[GGA-PBE] KCuMnS2 [I-4m2]: largest local moment = 3.67 μB, magnetisation μ0M = 0.00 T, min(E_non-FM) − EFM = -260 meV per magnetic atom
[GGA-PBE] monoclinic LuGeF5 [P2_1, #4]: theoretical density = 5.11 g cm⁻³, formation energy with respect to competing phases = 19 meV atom⁻¹, atomisation energy per atom = 5.13 eV atom⁻¹
[r²SCAN+rVV10] tetragonal MoOF3 [P4_2/mnm, #136] (remark: the magnetic order is undecided): net magnetic moment μ = 0.2 Bohr magnetons per atom
[GGA-PBE] orthorhombic Fe2CuS6 [Pmn2_1, #31]: net magnetic moment μ = 0.0 Bohr magnetons per atom
[r²SCAN] tetragonal Al2AuAgCa [P4/nmm, #129]: theoretical density = 6.54 g cm⁻³, atomisation energy per atom = 3.61 eV atom⁻¹, DOS at the Fermi level = 0.46 per eV per atom
[r²SCAN] ScCoCuAl [F-43m]: largest local moment = 1.56 μB, magnetisation μ0M = 0.00 T, Fermi-level spin polarization magnitude = 0.0 %, min(E_non-FM) − EFM = -41.5 meV per magnetic atom
[r²SCAN+rVV10] orthorhombic CaNaCl3 [Imm2, #44]: formation energy with respect to competing phases = 28 meV atom⁻¹
[r²SCAN] rhombohedral AlMg2BiO6 [R3, #146]: B0 = 157 GPa
[r²SCAN] orthorhombic Be2CoFe3 [Fmm2, #42]: formation energy = -0.1 eV atom⁻¹
[r²SCAN] hexagonal Al5PdGd3 [P-62m, #189]: volume = 21 Å³ per atom
[r²SCAN] U2Mn3FeGe4 [P4/nmm]: formation energy = -0.4 eV atom⁻¹
[r²SCAN+U fit to orders, Monte Carlo] monoclinic VOF2 [Cc, #9]: TC from Jij fitted to energies of spin configurations = 42 K
[r²SCAN] tetragonal Mo2YKO8 [P422, #89]: B0 = 85 GPa
[PBEsol against the same mixture] La3Au3Sb4 [I-43d], compare: mixture: energy above the competing phase assemblage at the GGA-PBEsol level = -68 meV atom⁻¹
[HSE06] AgCuSe [Pnma]: computed bandgap energy = 0.7 eV
[r²SCAN] trigonal CrSrTeO6 [P312, #149] (remark: the magnetic order is undecided): net magnetic moment μ = 0.2 Bohr magnetons per atom